Computed values

monoclinic HfO2 (P21/c), Ag migration by the interstitial mechanism, path: the lowest for long-range travel, charge +1
functional: DFT-r2SCAN
remark: a rival form or path lies close; it may have changed its form; not checked against measurements
hopping barrier for (001) biaxial strain of +2%: 2.299 eV

trigonal BaSi2, relaxed using the r2SCAN functional
functional: r2SCAN with spin–orbit coupling
ballistic conductance per unit area across the (0001) plane: 0.244 ×10¹⁵ S/m²
ballistic conductance per unit area across the (10-10) plane: 0.281 ×10¹⁵ S/m²
ballistic conductance per unit area across the (11-20) plane: 0.282 ×10¹⁵ S/m²
ballistic conductance per unit area across the (10-11) plane: 0.265 ×10¹⁵ S/m²

[B(OH)3](aq) + H3PO4 ⇌ [B(H2PO4)(OH)2(H2O)](aq), ligand, in any protonation state: phosphate
functional: r2SCAN-D4/SMD//B3LYP-D4 with 12 explicit outer waters
remark: not checked against measurements, and ωB97M-V/SMD's mean absolute error on binding constants is 1.8 log units
log_10 K (25 °C): -2.0

the gas-phase dissociative electron attachment e⁻ + GeCl3(OCH2CF3) → GeCl2(OCH2CF3)⁻ + Cl
functional: ωB97M-V//ωB97X-D3(BJ)
remark: not checked against measurements
thermochemical onset at 0 K: -0.16 eV

breaking of the Ti-O bond in a cluster model of TiO2, Ti(OH)2F-OTi(OH)3, on reaction with HF2⁻ in the aqueous phase, 3 additional explicit H₂O, etchant at 1 mol L⁻¹, path starting with binding of the new group at the metal center
functional: PBE0-D3(BJ)/SMD//B3LYP-D4
remark: this method missed its lab check; the metal has fewer neighbors than in many solids, so may react far more easily than its film; the metal may hold too few waters; ωB97M-V's barriers on metals are below measured ones; forms with a further bridge, which can be much lower, were left out
effective activation Gibbs energy at 25 °C (maximum rise above the lowest preceding minimum, reactants included): 55.3 kJ mol⁻¹
per-bond log10 TST rate (rate in s⁻¹) for 1 M etchant at T = 25 °C: 3.1

adsorbed PH3 on Co/Si-terminated CoSi(100)
functional: rev-vdW-DF2
ΔE_ZPE,ads: 0.1 eV
net atoms-in-molecules (AIM) charge of the adsorbate: 0.12 e
work-function difference between the surface with and without the adsorbate, one adsorbate per 1.17 nm²: -0.42 eV
upper end of the adsorbate's harmonic vibrational spectrum: 2316 1/cm

otherwise clean Si(001)-2×1, with one P atom just under the site, reaction SiH3* → SiH2* + H* (decomposition of an adsorbed fragment; the group's H moves to a surface Si atom that is three or more bonds from its site, and its Si atom bonds to a surface Si atom that is two bonds from its site) at the two atoms of one dimer (Si-SiH3 and Si-H), 2.36 nm² cell
functional: transition-state theory on rev-vdW-DF2//r2SCAN+rVV10
remark: r2SCAN+rVV10 missed its lab check on barriers; a bare dimer is flat rather than buckled in some state; a lower path may exist; its electronic state is in doubt
log10 of the rate coefficient for crossing the barrier, in s⁻¹, at 400 °C: 5.7
log10 of the rate coefficient for crossing the barrier, in s⁻¹, at 600 °C: 7.3
log10 of the rate coefficient for crossing the barrier, in s⁻¹, at 800 °C: 8.4
log10 of the rate coefficient for crossing the barrier, in s⁻¹, at 1000 °C: 9.1

amorphous InGaZnO4 of low density (5.53 g/cm³), Ga atom (bonded to 6 O; to 5 O without the defect; 3.51 Å from the defect) at interstitial H (charge -1; as H on metal; nearest metals Ga at 1.6 Å, Zn at 1.7 Å, Ga at 3.1 Å, Ga at 3.1 Å and Ga at 3.1 Å)
functional: HSE06 on r2SCAN geometries
remark: such values missed their lab check; a learned potential made the glass; usually not the lowest form at this charge; the sign means little, as η is near 1
C_Q(⁷¹Ga): -18.6 MHz

AlMe2Cl adsorbed on hydroxylated hexagonal La2O3(0001), with 10.0 OH per nm², coverage 0.83 per nm², intact
functional: RPA+rSE@PBEsol//r2SCAN+rVV10
remark: not checked against measurements; one of several forms of this termination; counts from the monomer, though the vapour can be largely dimers; the surface is metastable, as it has a lower form
adsorption energy (negative if bound): -2.65 eV

gaseous TaMeCl, name: chloro(methyl)tantalum
functional: ωB97M-V//ωB97X-D3(BJ)
remark: a ground state's spin is unsure
tantalum 6s content of the orbital containing the added electron in the relaxed negative ion: 58 %
tantalum 5d content of the orbital containing the added electron in the relaxed negative ion: 36 %
excess-electron MO fraction outside the free atoms' occupied AO shells (optimized anion): 4 %
RMS radius of the excess-electron orbital in the relaxed anion: 2.2 Å

TiO2 with a rutile-type crystal structure, (100) film at +0.5% biaxial strain, space group Pnnm, the ideal rutile cell's axes
functional: DFT (LDA)
remark: the same calculation in r2SCAN+rVV10 missed its lab check; r2SCAN+rVV10 missed a lab check of how strain shifts anatase's soft mode; undoped rutile TiO2 comes out much too soft
soft-mode frequency (E ∥ a): 126 1/cm
b-axis soft-mode frequency: 117 1/cm
soft-mode frequency along the c axis: 107 1/cm
a-axis soft-mode contribution normalized to the a-axis ionic dielectric constant: 0.98
fraction of the b-axis ionic permittivity due to the soft mode: 0.98
soft-mode fraction of the ionic dielectric tensor component ε_ion,cc: 1

isolated neutral Ca–Xe atom pair, lowest state found, a positive value means Xe is the positive end of the dipole
functional: scalar-relativistic r2SCAN
dipole moment at R = 0.25 Å: 1.12 D
dipole moment at R = 0.3 Å: 0.71 D
dipole moment at R = 0.35 Å: 1.19 D
dipole moment at R = 0.4 Å: -0.45 D
dipole moment at R = 0.45 Å: -5.16 D
dipole moment at R = 0.5 Å: -5.99 D